Task: estimate the DD-r2SCAN result for Si-site Pb (Pb_Si) in α-quartz SiO2 (lowest-energy configuration for each charge state) (remark: a doubtful state; not checked against measurements).
Answer: lowest diagonal component of the elastic dipole tensor in its principal axes, for charge state -2 and a Fermi level at the valence band edge (positive if it swells the crystal) 0.0 eV, median eigenvalue of Pij for q = -2 and EF = Ev (positive = lattice expansion) 5.7 eV and maximum eigenvalue of the elastic dipole tensor Pij for q = -2 and EF = E_VBM (positive = expansive) 14.0 eV

Q: What does optB88-vdW//rev-vdW-DF2 give for Si3H8 on tetragonal MoSi2(112) with Si termination (remark: the same calculation in rev-vdW-DF2 missed its lab check on binding energies)?
A: The Gibbs adsorption energy within the harmonic approximation at 200 °C and 10 Pa is 0.58 eV, the Gibbs adsorption energy within the harmonic approximation at 300 °C and 10 Pa is 0.83 eV and the Gibbs adsorption energy within the harmonic approximation at 400 °C and 10 Pa is 1.07 eV.